Computed values

Task: estimate the CCSD(T)//ωB97X-D3(BJ) result for gaseous Ir(OH)3 (name: trihydroxoiridium) (remark: not checked against measurements).
Answer: IE_v 8.96 eV, IP_ad 8.80 eV, vertical first electron affinity 0.33 eV, adiabatic electron affinity EA_ad 1.34 eV and first VDE of the corresponding monoanion 2.26 eV

Q: What does r²SCAN+rVV10//rev-vdW-DF2 give for the elementary step PH$_{2}$* → PH* + H* on the Ru/Si-terminated (110) surface of RuSi in the CsCl structure type (remark: the same calculation in rev-vdW-DF2 missed its lab check)?
A: The E$_{TS}$ − E$_{IS}$, with the adsorbed reactant as initial state is 0.71 eV.